DFT results

Task: estimate the HSE06 result for a N–Mg defect pair (NC–MgC) in carbon in Fd-3m (charge +1, spin 1, about C3v symmetry, nucleus: C with 4 C at 1.48 to 1.55 Å, 1.48 Å from the atom with the most spin, mean of 3 alike).
Answer: isotropic ¹³C hyperfine coupling constant -7.86 MHz, b(¹³C) (where A∥ = a + 2b) 1.00 MHz, Voronoi atomic spin population ρ 0.002 electrons, PAW-sphere s spin population of the atom -0.002 electrons and PAW-sphere p spin population of the atom -0.004 electrons